DFT results

monoclinic As4 Ca1 Mg1 Zn4 in No. 10, Lu-for-Ca substitution (LuCa), 1 in 4
functional: GGA-PBEsol
ΔE_sub: 0.6 eV

Rb4Au7Sn2 in R-3m, Ba substituting for Rb (17-fold site), 1 in 8
functional: GGA-PBE
ΔE_sub: -0.6 eV

tetragonal Bi2 Pd1 in No. 139, Sn-for-Bi substitution (SnBi), under -1.2% of biaxial strain in the (001) plane, 1 in 18
functional: vdW-DF-C09
remark: doubtful: it includes the strain energy of another functional's geometry
ΔE_sub: -0.2 eV

LaYO3 in R32, Sr substituting for Y, 1 in 6
functional: r²SCAN+rVV10
ΔE_sub: 4.4 eV

rutile titanium dioxide in No. 136, F-for-O substitution (FO), under -1.2% of biaxial strain in the (001) plane, 1 in 16
functional: SevenNet-0+D3(BJ) (machine-learned potential)
ΔE_sub: -0.5 eV

tetragonal scandium nitride (ScN) in No. 139, C-for-N substitution (CN), under -3% of biaxial strain in the (001) plane, 1 in 16
functional: MACE-MPA-0 (machine-learned potential)
ΔE_sub: 3.8 eV

hexagonal Ga2 S1 Se1 in No. 187, Zn-for-Ga substitution (ZnGa) (next to 1 Ga and 3 Se), 1 in 16
functional: LDA
remark: doubtful: it includes the strain energy of another functional's geometry
ΔE_sub: 0.9 eV

hexagonal C1 S1 W1 Zr1 in No. 187, Te-for-S substitution (TeS) (next to 6 Zr), 1 in 8
functional: GGA-PBE
remark: doubtful: it includes the strain energy of another functional's geometry
ΔE_sub: 2.8 eV

rhombohedral zinc silicon nitride (ZnSiN₂) in No. 160, Ga-for-Zn substitution (GaZn), 1 in 7
functional: revPBE+D3(BJ)
remark: doubtful: it includes the strain energy of another functional's geometry
ΔE_sub: 0.2 eV

hexagonal close-packed iridium, Au at a substitutional site (AuIr), 1 in 36
functional: GGA-PBEsol
ΔE_sub: 1.3 eV

trigonal Al2 As3 In4 Sb3 in No. 156, Si-for-Sb substitution (SiSb) (site 3 of 3), 1 in 9
functional: GGA-PBEsol
ΔE_sub: 1.0 eV

D019 Ti3Ga in P63/mmc, W substituting for Ti, 1 in 18
functional: revPBE
remark: doubtful: it includes the strain energy of another functional's geometry
ΔE_sub: 0.5 eV